Compound  System  Theory  Remark  Base-10 logarithm of the oxidized-Mo-to-SiO$_{2}$ uptake rate ratio at 250 °C  Base-10 logarithm of the oxidized-Mo-to-SiO$_{2}$ uptake rate ratio at 400 °C  Base-10 logarithm of the oxidized-Mo-to-SiO$_{2}$ uptake rate ratio at 550 °C
amorphous MoO$_{3}$ surface (4.1 OH nm⁻²) representing the native oxide on Mo relative to the amorphous SiO$_{2}$ surface (4.1 OH nm⁻²)  initial uptake of MoOF4 with no inhibitor, precursor at 10 Pa  transition-state theory on HSE06-D3(BJ)//r2SCAN+rVV10 (no better than guessing on published processes)  r2SCAN+rVV10 missed its lab check on sticking probabilities; first steps on ideal surfaces, not a film's selectivity; one patch of a glass that a learned potential made; the slab has a lower form; this approach missed its lab check on selectivity; uptake on oxidised Mo is rough  -4.5  -3.0  -2.0